LaSCl [P4/nmm] | r2SCAN+rVV10 | average QTAIM atomic volume of La: 21.1 Å3 | average QTAIM atomic volume of S: 29.7 Å3 | average QTAIM atomic volume of Cl: 29.8 Å3